Calculated properties

| formula | system | method | remark | result |
|---|---|---|---|---|
| TiN(111) terminated by a full O overlayer where the next N plane would sit, with one H per three O | MoCl5 adsorbed, 0.93 nm² supercell | r2SCAN+rVV10 | includes a rearrangement of the surface | closest approach of the molecule's Mo to any surface H atom 1.74 Å; closest approach of the molecule's Cl to any surface Ti atom 2.39 Å; closest approach of the molecule's Cl to any surface H atom 2.19 Å; max. Δd/d_0 of the molecule's Mo-Cl bonds on adsorption 15 %; net Bader charge of the adsorbed molecule -0.86 e |
| OH-terminated amorphous SiO2 (4.1 OH nm⁻²) | bis(cyclopentadienyl)dihydridomolybdenum adsorbed, 1.45 nm² supercell | r2SCAN+rVV10 | one patch of a glass that a learned potential made; the slab has a lower form | closest approach of the molecule's Mo to any surface H atom 2.73 Å; net Bader charge of the adsorbed molecule 0.11 e |
| β-phase Si3N4(0001) covered by 6.0 OH and 6.0 NH per nm² | bis(cyclopentadienyl)dihydridomolybdenum adsorbed, 1.50 nm² supercell | r2SCAN+rVV10 | the slab has a lower form | closest approach of the molecule's Mo to any surface H atom 2.65 Å; net Bader charge of the adsorbed molecule 0.09 e |